Computed values

We ran DFT-PBEsol on Na4LiInO4 (C2) (remark: doubtful) and found that its static dielectric constant is 8.7.